ferroelectric lithium tantalate (R3c), gadolinium-for-lithium substitution (GdLi) by r2SCAN -> distance from the Gd atom to its nearest neighbour, O (charge +2) 2.18 Å, displacement of the Gd atom from the lattice site (charge +2) 0.43 Å
6-atom Cu cluster on H-passivated Si(111) with one H per surface Si atom, lowest heaped or upright form by r2SCAN+rVV10 -> shortest Cu-Cu distance within the cluster 2.31 Å, shortest distance to a surface H atom 1.60 Å, net Hirshfeld spin moment on the cluster 0.0 μB, adhesion energy against the free cluster frozen in this shape (positive if bound) 4.02 eV
ZrCl4 adsorbed on α-cristobalite SiO2(101) with 4.9 Si-CH3 per nm², coverage 0.61 per nm², intact by rev-vdW-DF2//r2SCAN+rVV10 (remark: not checked against measurements) -> adsorption energy (negative if bound) -0.29 eV
B-tantalum pentoxide (C2/c), vanadium-for-tantalum substitution by DD-RSH-CAM (remark: the carriers may be the host's own; a charge may not be stable; a further charge may be stable; this method missed its lab check) -> highest stable charge 2 e
H$_{3}$O⁺-assisted Si–N scission of Si(NHSiH$_{3}$)(OSiH$_{3}$)(OH)-NHSiH$_{3}$ (SiON cluster model) by HF in water, 3 further explicit waters, etchant at 1 mol/L, its parts already together, associative path by LC-ωPBE-D3(BJ)/SMD//B3LYP-D4 (remark: this method missed its lab check; ωB97M-V's Si-N barriers are far below those from measured etch rates) -> Gibbs energy barrier at 25 °C (largest rise from the reactants or any minimum reached first) 32.6 kJ/mol, log10 of the Eyring rate per bond in s⁻¹ (25 °C, 1 mol/L of preassociated etchant) 7.1
Si-terminated bare CoSi$_{2}$(111) surface (outermost trilayer Si-Co-Si), C atom (bonded to 3 H and N; one of 2 alike) of intact adsorbed SiMe3(NMe2), coverage 0.91 per nm² by PBEsol ΔSCF on r2SCAN+rVV10 geometries (remark: its lab check passed, but had no case like this) -> core-level C 1s binding energy (from the Fermi level, calibrated to one measured line) 285.58 eV
gas-phase dissociation TaF5(SMe2)⁺ (in loosely held pieces) → TaF5 + Me2S⁺ by ωB97M-V//ωB97X-D3(BJ) (remark: not checked against measurements) -> dissociation energy at 0 K 0.34 eV
clean m-HfO$_{2}$($\bar{1}$11), one impact of a neutral 15 eV Ar atom, incident along the normal, aimed at a point 0.1 Å from the middle of the widest gap between the top atoms, on a line that passes 0.30 Å from O 2.0 Å below the top and 1.78 Å from Hf 1.5 Å below the top, slab at 0 K, depths below the host's highest atom, negative above it by r2SCAN molecular dynamics (remark: one trajectory, not a mean) -> kinetic energy of the slab (at 50.9 fs) 2.42 eV, kinetic energy of the slab (at 69.4 fs) 3.59 eV, kinetic energy of the slab (at 82 fs) 2.53 eV, kinetic energy of the slab (at 93.4 fs) 2.29 eV, kinetic energy of the slab (at 104.3 fs) 2.23 eV, kinetic energy of the slab (at 115.1 fs) 2.88 eV
N vacancy in the interfacial region of pseudomorphic Al$_{0.25}$Ga$_{0.75}$N on GaN(0001), 0.9 Å into the GaN from interface 2, the N face, (000-1), of GaN against Al0.25Ga0.75N, at a site bonded to 1 Al + 3 Ga by HSE06 (remark: one site in one model; this method missed its lab check) -> transition level above valence band of GaN (+3/+1) 0.53 eV, transition level below conduction band of GaN (+3/+1) 2.68 eV, transition level above valence band of Al0.25Ga0.75N (+3/+1) 0.73 eV, transition level below conduction band of Al0.25Ga0.75N (+3/+1) 2.98 eV, transition level above valence band of GaN (+1/0) 3.19 eV, transition level below conduction band of GaN (+1/0) 0.03 eV
hafnium silicate (I4$_{1}$/amd), missing silicon atom (VSi), net spin 1 μB at charge -3 and 0 μB at charge -4, in a metastable form at charge -4 by r2SCAN (remark: one charge is never the lowest (negative U)) -> mass-weighted displacement ΔQ between the charge states (-3/-4) 4.32 amu^½ Å, largest displacement of an atom between the charge states (-3/-4) 0.26 Å
β-silicon nitride (P6$_{3}$/m), rhodium-for-silicon substitution (RhSi), net spin 0 μB at charge -3 and 1 μB at charge -4 by DD-r2SCAN (remark: one charge is never the lowest (negative U); the spin is unsure; an unsure charge correction; such values missed their lab check) -> emission width at 0 K (electron capture at charge -3) 0.50 eV, emission width at 0 K (hole capture at charge -4) 0.54 eV
Al(111)/w-Al$_{0.67}$Sc$_{0.33}$N(0001)/Al(111) capacitor in short circuit, 8 cation planes thick, ordered alloy with zigzag chains of the rarer cation, fcc Al strained to fit the film, abrupt single-domain model, with 1/3 H added for each outermost cation at its top interface, polarized away from the top interface, planes counted from the interface that the polarization points away from by r2SCAN+rVV10 (remark: not checked against measurements; an electrode reconstructed) -> mean cation Bader charge in cation plane 1 2.22 e, mean cation Bader charge in cation plane 2 2.23 e, mean cation Bader charge in cation plane 3 2.23 e, mean cation Bader charge in cation plane 4 2.23 e, mean cation Bader charge in cation plane 5 2.23 e, mean cation Bader charge in cation plane 6 2.23 e
wurtzite AlN with B on 6.25% of the cation sites, stress-free, one quasi-random Al45B3N48 cell, single domain by r2SCAN+rVV10 -> clamped-ion piezoelectric constant e33 -0.45 C/m², internal-strain part of the piezoelectric constant e33 1.87 C/m², clamped-ion elastic constant C33 490 GPa
bimolecular oxidative-addition reaction between RhCl(CO)(g) and HI(g) producing RhHClI(CO)(g) by PW6B95-D3(BJ)//ωB97X-D3(BJ) (remark: the same calculation in ωB97M-V missed its lab check on activation energies) -> activation enthalpy at 298 K (from separated reactants, singlet path) -46.3 kJ/mol
TiAl$_{2}$ (Cmmm), stoichiometric crystal, with the a axis shorter than b by PBEsol + transition-state theory with r2SCAN vibrations (remark: the same calculation in r2SCAN missed its lab check on diffusion in compounds; a lower path may exist) -> Arrhenius activation energy at 300 °C of the net-transport (not tracer) diffusivity of Ti (along b) 3.75 eV, log10 of the net-transport (not tracer) diffusivity of Ti in cm²/s at 100 °C (along b) -51.1, log10 of the net-transport (not tracer) diffusivity of Ti in cm²/s at 300 °C (along b) -33.4, log10 of the net-transport (not tracer) diffusivity of Ti in cm²/s at 400 °C (along b) -28.5
gaseous Mg(SH)⁺, singlet, cation of: (sulfanyl)magnesium by ωB97X-D3(BJ) -> harmonic wavenumber (mode 1 of 3 in ascending order) 505 cm-1, harmonic wavenumber (mode 2 of 3 in ascending order) 613 cm-1, harmonic wavenumber (mode 3 of 3 in ascending order) 2718 cm-1